Calculated properties

crystal	space group	theory	position of the reflectivity dip [nm]	reflectance at the dip [%]
HfTiCoNi	F-43m, no. 216	r2SCAN	480	43
Y3Ga	Immm, no. 71	r2SCAN	690	50
Mg8RuPd2	Immm, no. 71	r2SCAN	630	61
MoIn4	Im-3m, no. 229	r2SCAN	480	44
CaYCu2	P4/mmm, no. 123	r2SCAN	440	32
Sr2Ge3	Cmcm, no. 63	r2SCAN	520	34
HfAu2Zn	Fm-3m, no. 225	r2SCAN	610	43
ScHf5	P-62m, no. 189	r2SCAN	660	49